DFT results

Q: What does HISS give for Ti on the Hf site in HfO2 (hafnium dioxide) (space group Pca2_1) (M_tot = 1 μ_B at q = +1, M_tot = 0 μ_B at q = 0) (remark: the same atoms are lower as another defect)?
A: The mass-weighted structural difference ΔQ = (Σ m_i ΔR_i²)^½ between charge states +1 and 0 is 3.45 amu^½ Å and the ΔR_max between charge states +1 and 0 is 0.20 Å.